Computed values

DFT (r2SCAN) gives tetragonal BaMnGa2Ge [P4/mmm, no. 123] (-1.2% (100) biaxial strain) an electronic density of states near the Fermi level (within about 0.2 eV) of 0.377 states/eV per atom, a strain-induced change in total energy of 4.175 meV atom⁻¹ and a mean biaxial stress (tension positive) of -2.777 GPa.